First-principles data

According to r²SCAN, KInSe in Cmcm has a min. optical phonon freq. at Γ (imag. as negative) of 54.17 1/cm.